* Co4 Mn1 Ti3 [R-3m]: r2SCAN meta-GGA average screening-induced shift of the cobalt 2p3/2 level 0.01 eV